{"formula": "gas-phase abstraction from SnCl₂ by CH₃ to form SnCl and CH₃Cl", "xc": "ωB97X-D3(BJ)", "ΔS‡ (298 K, 1 bar, doublet path, vs. separated reactants) [J/(mol K)]": -118.5, "change in zero-point energy on going from the free reactants to the doublet transition state [kJ mol⁻¹]": 11.8}
{"formula": "gallium nitride (GaN)", "case": "Fe_Ga–Nᵢ center, charge -1, spin 3/2, about Cs symmetry, nucleus: Ga with 5 N at 1.92 to 2.03 Å, 3.17 Å from the atom with the most spin", "xc": "DD-PBE0 on HSE06 geometries", "⁶⁹Ga nuclear quadrupole coupling eQV_zz/h [MHz]": 28.7, "Voronoi spin population of the atom [electrons]": 0.004}
{"formula": "a-InTaO_x (In:Ta = 5:1)", "xc": "hybrid DFT (HSE06)", "remark": "a learned potential made the glass; not checked against measurements", "relative contribution of In orbitals to the top valence state [%]": 4, "relative contribution of Ta orbitals to the top valence state [%]": 0, "relative contribution of O orbitals to the top valence state [%]": 95}
{"formula": "rhodium aluminide (RhAl)", "sg": "Pm3̄m", "case": "Pt_Al, rich limits set by the pure elements or spontaneous vacancies, ignoring other compounds", "xc": "DFT (r2SCAN)", "remark": "not checked against measurements", "dissolution energy of Pt from bulk Pt (Rh-rich) [eV]": 0.24, "dissolution energy of Pt from bulk Pt (Al-rich) [eV]": 2.02}
{"formula": "a-Ga-Zn-O (cation ratio Ga:Zn = 5:1)", "case": "O atom (bonded to 3 Ga at 1.88 to 2.00 Å), defect-free, quenched sample 8", "xc": "LAK on r2SCAN geometries", "remark": "such values missed their lab check; a learned potential made the glass", "¹⁷O quadrupole coupling C_Q (eQV_zz/h) [MHz]": 4.65}
{"formula": "lone Ca atom on free-standing trigonal-prismatic (1H) monolayer MoS₂ with two O replacing the stacked S pair of one column", "case": "where it lands", "xc": "r2SCAN+rVV10", "remark": "this method missed its lab check", "out-of-plane distance from the center plane of the sheet [Å]": 2.97}
{"formula": "bare cubic TaN(100), distorted", "case": "surface Ta atom (bonded to H and 5 N; 0.6 Å below the adsorbate-free surface's top heavy atom; one of 3 alike) beside intact adsorbed trisilylamine, coverage 0.65 per nm²", "xc": "r2SCAN on r2SCAN+rVV10 geometries", "remark": "the thin slab distorts; the surface is metastable, as it has a lower form; at best metastable, as a reacted form is lower; a bond of the surface opens", "Bader charge on Ta in the ground state [e]": 1.72, "atoms-in-molecules (AIM) charge on Ta with the core vacancy present and its charge counted [e]": 1.22, "full span of initial-state Ta 4f7/2 XPS shifts within the set of like atoms (highest − lowest) [eV]": 0.17}
{"formula": "Mn on the Al site at the coincidence interface between NiAl(110) and Ta-terminated TaN(0001) in the WC structure", "case": "one solute atom per 1.51 nm², matched at 13:20 surface cells, rotated by 16.1°, TaN strained by 1.5% and -0.6%", "xc": "DFT (r2SCAN)", "remark": "not checked against measurements; an idealized interface, with no sites tried inside the TaN", "segregation energy at the most stable site, relative to a substitutional site in bulk NiAl (negative = favorable segregation) [eV]": -0.26}
{"formula": "HfO2", "sg": "Pca21", "case": "Ta on Hf's site next to Zr on Hf's site, charge -1, spin 1, about C1 symmetry, nucleus: O with 1 Hf at 2.01 Å, 1 Zr at 2.08 Å and 1 Ta at 2.16 Å, 2.16 Å from the atom with the most spin", "xc": "hybrid DFT (HSE06)", "remark": "the electron may be partly the host's own", "¹⁷O isotropic hyperfine coupling constant [MHz]": 1.47, "electron–nuclear dipolar coupling constant T for ¹⁷O (A∥ = A_iso + 2T) [MHz]": 1.43, "¹⁷O quadrupole coupling constant [MHz]": 1.87, "electric field gradient asymmetry parameter": 0.39, "Voronoi spin population of the atom [electrons]": 0.071, "local s-channel spin population (PAW-sphere projection) [electrons]": -0.001}
{"formula": "MgO with a hydroxylated (111) face carrying bridging OH at an areal density of 13.1 nm⁻²", "case": "Cl atom (bonded to Mo; one of 2 alike) of intact adsorbed MoO2Cl2, coverage 1.09 per nm²", "xc": "r2SCAN ΔSCF on r2SCAN+rVV10 geometries", "remark": "not checked against measurements; a bond of the surface opens; less sure, as electrons probably drifted into a level that the hole pulls down", "chemical shift ΔE_b of the chlorine 2p3/2 binding energy relative to chlorine bonded to molybdenum in MoO₂Cl₂ vapour [eV]": -4.80, "core-hole screening part of the Cl 2p3/2 CLS relative to Cl bonded to Mo in an isolated MoO₂Cl₂ molecule [eV]": -1.14}
{"formula": "the second intermediate in the aqueous cleavage of the In-As bond of In(OH)2(H2O)-AsH2 (a cluster model of InAs) by HF", "case": "1 further explicit water, etchant at 1 mol/L, a path on which the metal first binds the new group; at this point: with the bond whole and a new group other than water on the metal", "xc": "B3LYP-D4/C-PCM", "In-As bond distance (bond to the leaving group) [Å]": 2.674, "new In–F bond length [Å]": 2.102, "new bond–leaving group bond angle [degrees]": 95}
{"formula": "reaction 5 Mo((CH3)3CN)2(N(CH3)2)2(g) + 3 SiH3CH3(g) → Mo5Si3(s) + 10 CH3C(CH2)CH3(g) + 3 CH3NCH2(g) + 17 HCN(g) + 28 H2(g)", "xc": "r2SCAN+rVV10//rev-vdW-DF2", "remark": "this method missed its lab check, putting depositions too far uphill", "reaction energy (electronic) [eV]": 43.83, "Gibbs free energy of reaction at 200 °C and 1 bar partial pressure of each gas [eV]": 3.19, "Gibbs free energy of reaction at 300 °C and 1 bar partial pressure of each gas [eV]": -3.81, "Gibbs free energy of reaction at 400 °C and 1 bar partial pressure of each gas [eV]": -10.86}